Calculated properties

formation of cyclo[C(O)CCH2CHCHCHCHCH]* and H* from cyclo[C(O)CHCH2CHCHCHCHCH]* on the Rh(100) facet
functional: r2SCAN+rVV10//rev-vdW-DF2
remark: not checked against measurements
reaction energy (each species adsorbed separately): 0.48 eV

TiSi2O6 in the amorphous state, one He atom, at one cell's bottleneck, in a ring of 3 Ti, 3 Si and 6 O atoms, centred 2.26 Å from the nearest atom of the undisturbed glass, closest contact He to O 2.40 Å
functional: rev-vdW-DF2 on r2SCAN+rVV10 geometries
remark: not checked against measurements; a learned potential made the glass
barrier to permeation (highest point of the easiest path through the glass, relative to the free gas): 0.30 eV